## (001)-oriented orthorhombic Th₂CeO₆ surface in Immm, #71, 5.8 Å slab
r2SCAN results
specific surface energy: 1.47 J/m2

## (112̄0)-oriented alpha-GeTe surface in R3m, #160, 8.4 Å slab
PBEsol results
remark: doubtful: it includes the strain energy of another functional's geometry
specific surface energy: 0.41 J/m2

## (110)-oriented zinc-blende GaBi surface, 6.7 Å slab
PBEsol results
specific surface energy: 0.44 J/m2

## (100)-oriented orthorhombic perovskite CaMnO₃ surface, 10.7 Å slab
r2SCAN results
remark: not the ground state; doubtful: it includes the strain energy of another functional's geometry
specific surface energy: 1.27 J/m2

## (100)-oriented monoclinic ordered Ta₀.₄Nb₀.₆N surface in C2, #5, 20.7 Å slab
TPSS results
remark: doubtful: it includes the strain energy of another functional's geometry
specific surface energy: 3.33 J/m2

## (112̄0)-oriented wurtzite ZnTe surface, 10.7 Å slab
PET-OMat-S+D3(BJ) (machine-learned potential) results
specific surface energy: 0.42 J/m2
experiment: ZnTe (F-43m): surface energy 0.56 J/m² ((110) face, fracture energy, fracture experiments)

## (010)-oriented orthorhombic Ti₂N₂O surface in Cmc2₁, #36, 12.0 Å slab
LDA results
remark: doubtful: it includes the strain energy of another functional's geometry
specific surface energy: 1.57 J/m2

## (100)-oriented trirutile MgTa₂O₆ surface, 9.5 Å slab
PBE results
specific surface energy: 1.01 J/m2

## (112̄0)-oriented hexagonal FeSb surface in P6₃/mmc, #194, 6.0 Å slab
PET-OMat-S (machine-learned potential) results
specific surface energy: 1.12 J/m2

## cadmoselite (CdSe), (101̄0) surface, 11.4 Å slab
PBE+D3(BJ) results
remark: doubtful: it includes the strain energy of another functional's geometry
specific surface energy: 0.48 J/m2

## (100)-oriented tetragonal Pb₃STe₂ surface in I4/mmm, #139, 11.1 Å slab
PW91 results
remark: doubtful: it includes the strain energy of another functional's geometry
specific surface energy: 0.22 J/m2

## SnPtSe4 in Imma, (110) surface, 8.2 Å film
PBE results
specific surface energy: 0.37 J/m2

## (110)-oriented orthorhombic CoNi₂Cu surface in Pmm2, #25, 6.0 Å slab
MACE-MPA-0 (machine-learned potential) results
specific surface energy: 1.85 J/m2

## CdZn4S3Te2 in R3m, (11-20) surface, 8.3 Å film
LDA results
remark: doubtful: it includes the strain energy of another functional's geometry
specific surface energy: 0.35 J/m2

## (100)-oriented tetragonal WTaO₄ surface in P4̄2₁m, #113, 7.5 Å slab
PBE results
specific surface energy: 1.16 J/m2

## (010)-oriented orthorhombic ordered Mg₀.₅Zn₀.₅O surface in Cmmm, #65, 7.9 Å slab
PBE+D3 results
specific surface energy: 3.47 J/m2

## (010)-oriented orthorhombic NiGe surface in Pmmn, #59, 8.4 Å slab
PBEsol results
remark: doubtful: it includes the strain energy of another functional's geometry
specific surface energy: 1.45 J/m2

## (112̄0)-oriented rhombohedral ordered Hg₀.₄Zn₀.₆S surface in R3m, #160, 5.9 Å slab
r2SCAN results
specific surface energy: 0.36 J/m2

## (100)-oriented tetragonal ZrWTe₈ surface in P422, #89, 6.5 Å slab
revPBE results
remark: doubtful: it includes the strain energy of another functional's geometry
specific surface energy: 0.07 J/m2

## (112̄0)-oriented rhombohedral ordered Mg₀.₅Zn₀.₅S surface in R3m, #160, 3.9 Å slab
optB88-vdW results
remark: doubtful: it includes the strain energy of another functional's geometry
specific surface energy: 0.62 J/m2

## (010)-oriented FeB-type YNi surface in Pnma, #62, 8.2 Å slab
SevenNet-0 (machine-learned potential) results
specific surface energy: 1.07 J/m2

## NiCu4 in C2/m, (100) surface, 7.1 Å film
PW91 results
remark: doubtful: it includes the strain energy of another functional's geometry
specific surface energy: 2.05 J/m2

## (100)-oriented D022 TiAl₃ surface, 7.6 Å slab
PBEsol results
specific surface energy: 1.98 J/m2

## (100)-oriented FeB-type HfSi surface in Pnma, #62, 10.2 Å slab
rev-vdW-DF2 results
remark: doubtful: it includes the strain energy of another functional's geometry
specific surface energy: 2.75 J/m2